## triclinic Ga₄Al₄Si₃GeO₂₀ (space group No. 1)
MACE-MPA-0 (machine-learned potential) results
alloy formation enthalpy from the Pc parent compounds GaAlGeO₅ and GaAlSiO₅: 1.285 meV per atom